First-principles data

Compound  Space group  Case  Functional  Remark  Result
Sr₂Mg₂Sb₃  C2/m, monoclinic  evaluated at temperature T = 600 K  r2SCAN+rVV10  -  lattice thermal conductivity κ_L in the a direction 0.97 W m⁻¹ K⁻¹; b-direction phonon thermal conductivity k_ph 1.3 W m⁻¹ K⁻¹; phonon thermal conductivity parallel to c 1.1 W m⁻¹ K⁻¹
Li5GaO4  Pbca  at 600 K  r²SCAN  -  lattice thermal conductivity κ_L in the a direction 3.3 W m⁻¹ K⁻¹; b-direction phonon thermal conductivity k_ph 3.2 W m⁻¹ K⁻¹; phonon thermal conductivity parallel to c 3.1 W m⁻¹ K⁻¹
Gd₄Zr₃O₁₂  P1̄, triclinic  evaluated at temperature T = 300 K  r²SCAN  -  lattice thermal conductivity κ_L in the a direction 6.1 W m⁻¹ K⁻¹; b-direction phonon thermal conductivity k_ph 6.6 W m⁻¹ K⁻¹; phonon thermal conductivity parallel to c 5.1 W m⁻¹ K⁻¹
Cu₃MgFe₂O₈  R3̄m, rhombohedral  evaluated at temperature T = 600 K  r2SCAN+U  metallic, and in good metals electrons carry most of the heat; the lattice part leaves out scattering by electrons, so may be too high  lattice thermal conductivity κ_L in the a direction 4.8 W m⁻¹ K⁻¹; b-direction phonon thermal conductivity k_ph 4.8 W m⁻¹ K⁻¹; phonon thermal conductivity parallel to c 5.3 W m⁻¹ K⁻¹
MgGaAlTe₂Se₂  C2, monoclinic  evaluated at temperature T = 600 K  r2SCAN+rVV10  -  lattice thermal conductivity 2.6 W m⁻¹ K⁻¹; lattice thermal conductivity κ_pure of isotopically pure material 2.7 W m⁻¹ K⁻¹; polycrystalline lattice thermal conductivity (100 nm grain size) 1.8 W m⁻¹ K⁻¹; phononic thermal diffusivity 1.8 mm²/s; isochoric heat capacity per unit volume 1.42 MJ/(m³ K); heat-capacity-weighted anharmonic phonon linewidth as a percentage of frequency 2.2
lithium hexafluorohafnate  P3̄1m, trigonal  evaluated at temperature T = 300 K  r²SCAN  -  lattice thermal conductivity 3.3 W m⁻¹ K⁻¹; lattice thermal conductivity κ_pure of isotopically pure material 3.3 W m⁻¹ K⁻¹; polycrystalline lattice thermal conductivity (100 nm grain size) 2.8 W m⁻¹ K⁻¹; phononic thermal diffusivity 1.1 mm²/s; isochoric heat capacity per unit volume 3.16 MJ/(m³ K); heat-capacity-weighted anharmonic phonon linewidth as a percentage of frequency 5.0
lithium chromium pyrophosphate  P2₁, monoclinic  evaluated at temperature T = 300 K  r2SCAN+U  -  lattice thermal conductivity κ_L in the a direction 7.1 W m⁻¹ K⁻¹; b-direction phonon thermal conductivity k_ph 5.7 W m⁻¹ K⁻¹; phonon thermal conductivity parallel to c 5.7 W m⁻¹ K⁻¹
HfTaVO₆  P4₂nm, tetragonal  evaluated at temperature T = 300 K  r2SCAN+U  -  lattice thermal conductivity κ_L in the a direction 9.4 W m⁻¹ K⁻¹; b-direction phonon thermal conductivity k_ph 9.4 W m⁻¹ K⁻¹; phonon thermal conductivity parallel to c 8.1 W m⁻¹ K⁻¹
calcium thioaluminate  Cccm, orthorhombic  evaluated at temperature T = 600 K  r²SCAN  -  lattice thermal conductivity κ_L in the a direction 3.1 W m⁻¹ K⁻¹; b-direction phonon thermal conductivity k_ph 1.1 W m⁻¹ K⁻¹; phonon thermal conductivity parallel to c 0.99 W m⁻¹ K⁻¹
Sr2Ag(PO4)2  C2/m  at 300 K  r²SCAN  -  lattice thermal conductivity κ_L in the a direction 2.4 W m⁻¹ K⁻¹; b-direction phonon thermal conductivity k_ph 2.3 W m⁻¹ K⁻¹; phonon thermal conductivity parallel to c 1.9 W m⁻¹ K⁻¹
delta-Lu₆UO₁₂  -  evaluated at temperature T = 600 K  r²SCAN  -  lattice thermal conductivity 2.7 W m⁻¹ K⁻¹; lattice thermal conductivity κ_pure of isotopically pure material 2.7 W m⁻¹ K⁻¹; polycrystalline lattice thermal conductivity (100 nm grain size) 2.1 W m⁻¹ K⁻¹; phononic thermal diffusivity 0.92 mm²/s; isochoric heat capacity per unit volume 2.92 MJ/(m³ K); heat-capacity-weighted anharmonic phonon linewidth as a percentage of frequency 4.7
SnTeSe  C2/m  at 600 K  r2SCAN+rVV10  -  lattice thermal conductivity κ_L in the a direction 0.82 W m⁻¹ K⁻¹; b-direction phonon thermal conductivity k_ph 2.2 W m⁻¹ K⁻¹; phonon thermal conductivity parallel to c 2.2 W m⁻¹ K⁻¹